Formula; Space group; Case; Theory; Remark; Result
SnSi4C5; I-4m2; -0.75% biaxial strain in the (100) plane; PBE; -; "length of lattice vector c 22.52 Å; calculated density 4.245 g/cc; mean distance to the closest neighbouring atom 1.924 Å; shortest center-to-vertex distance in the Sn coordination polyhedron 2.125 Å; longest Sn bond length in the first coordination shell 2.128 Å; (100) out-of-plane strain 0.267 %"
In5PAs4; I-4; -2% uniaxial strain along [100]; LDA; -; "length of lattice vector c 6.038 Å; calculated density 5.636 g/cc; mean distance to the closest neighbouring atom 2.563 Å; shortest center-to-vertex distance in the P coordination polyhedron 2.525 Å; longest P bond length in the first coordination shell 2.529 Å; average strain perpendicular to the loading direction 0.711 %"
LiAg2H6; P321; -1.5% biaxial strain in the (10-10) plane; PBEsol; -; "length of lattice vector c 4.256 Å; calculated density 4.842 g/cc; mean distance to the closest neighbouring atom 1.818 Å; shortest center-to-vertex distance in the H coordination polyhedron 1.797 Å; longest H bond length in the first coordination shell 1.976 Å; (10-10) out-of-plane strain 1.063 %"
RuCuNi; I4mm; -; PBEsol; doubtful; length of lattice vector c 10.87 Å
B2CS; R3m; at 3 GPa; PBEsol; doubtful; length of lattice vector c 14.59 Å
TiPdZn2; P4/mmm; +0.8% biaxial strain in the (100) plane; PBEsol; -; "length of lattice vector c 6.470 Å; calculated density 8.199 g/cc; mean distance to the closest neighbouring atom 2.629 Å; shortest center-to-vertex distance in the Pd coordination polyhedron 2.596 Å; longest Pd bond length in the first coordination shell 2.596 Å; (100) out-of-plane strain -1.295 %"
beryllium chloride; P-3m1; -; PBE+D3(BJ); doubtful; length of lattice vector c 5.754 Å
Ga2TeSe; R-3m; -1% biaxial strain in the (11-20) plane; PBEsol; -; "length of lattice vector c 19.33 Å; calculated density 6.543 g/cc; mean distance to the closest neighbouring atom 2.752 Å; shortest center-to-vertex distance in the Te coordination polyhedron 2.845 Å; longest Te bond length in the first coordination shell 2.867 Å; (11-20) out-of-plane strain 0.948 %"